Simulation summary

Compound & Symmetry & Case & Functional & Remark & Surface energy [J/m²] \\
\hline
(311)-oriented Nb3Cr3N surface & Fd-3m, no. 227 & - & r2SCAN+rVV10 & - & 3.10 \\
(30-31)-oriented ordered Hf0.25Ti0.75 surface & P63/mmc, no. 194 & - & r2SCAN & - & 2.11 \\
(20-23)-oriented Hf2Ni3Si surface & P63/mmc, no. 194 & without spin polarization & r2SCAN & - & 2.32 \\
(30-31)-oriented YCu2Ga3 surface & P6/mmm, no. 191 & - & r2SCAN+rVV10 & - & 1.35 \\
(101)-oriented La17Sc6SbO36 surface & P1, no. 1 & - & r2SCAN & may be polar & 1.04 \\
(100)-oriented Pb4Sn11TaTe16 surface & Cm, no. 8 & - & r2SCAN+rVV10 & - & 0.39 \\
(10-12)-oriented SrSiTeO6 surface & P312, no. 149 & - & r2SCAN+rVV10 & may be polar & 1.27 \\
(100)-oriented Ba3Pb2S7 surface & P21/c, no. 14 & - & r2SCAN+rVV10 & - & 0.41 \\